At the r²SCAN level, an O atom (bonded to 2 Ga and 2 Zn; 3.33 Å from the defect) at an O vacancy holding one H (charge -1; as H on metal; the missing O was bonded to 1 In and 2 Ga; nearest metals Ga at 1.6 Å, In at 1.6 Å, Ga at 2.2 Å, In at 3.1 Å and Ga at 3.6 Å) in amorphous InGaZnO₄ quenched at 3 K/ps (remark: such values missed their lab check; a learned potential made the glass; metals trap two of the electrons, and in HSE06 such forms are almost never as stable as charge +1) shows a C_Q(¹⁷O) of -1.85 MHz and an electric field gradient asymmetry parameter of 0.54.